formula & symmetry & system & method & result \\
\hline
YRu2As2 & I4/mmm & (103) surface & r2SCAN & work function 4.23 eV \\
ReAlSi & I4mm, #107 & - & PBEsol & shear modulus 176 GPa; Young's modulus 418 GPa \\